Calculated properties

compound & system & functional & remark & interatomic potential energy U(r) at r = 0.15 Å [eV] & interatomic potential energy U(r) at r = 0.2 Å [eV] & interatomic potential energy U(r) at r = 0.25 Å [eV] & interatomic potential energy U(r) at r = 0.3 Å [eV] & interatomic potential energy U(r) at r = 0.35 Å [eV] & interatomic potential energy U(r) at r = 0.4 Å [eV] \\
\hline
Na + Mn system (two neutral atoms in free space) & lowest electronic state found, relative to the separate atoms & scalar-relativistic CCSD(T) & not checked against measurements & 9540.8 & 5430.1 & 3405.4 & 2306.1 & 1597.9 & 1101.9 \\